Computed values

## Cl substituting for Al at the coincidence interface of Al3Sc(111) with Ta-terminated WC-type TaN(0001), 1 solute per 0.87 nm², 1:4 surface unit cell match, twist angle 0°, TaN strain -1.6% and -1.6%
r²SCAN results
remark: not checked against measurements; an idealized interface, with no sites tried inside the TaN; the host has moments that may be an artifact; the conductor would break within itself first
free-surface segregation energy from a substitutional site in bulk Al3Sc (negative if bound), solute on the Al3Sc fracture surface: -3.37 eV

## P at the Sc site in the (111)-oriented Al3Sc/TiN coincidence-lattice interface with Ti-terminated TiN, 1 solute per 0.87 nm², 1:4 surface unit cell match, twist angle 0°, TiN strain -3.4% and -3.4%
r²SCAN results
remark: not checked against measurements; an idealized interface, with no sites tried inside the TiN; the conductor would break within itself first
E_seg^surf for solute left on TiN after separation (reference: substitutional site in bulk Al3Sc, negative if bound): -2.39 eV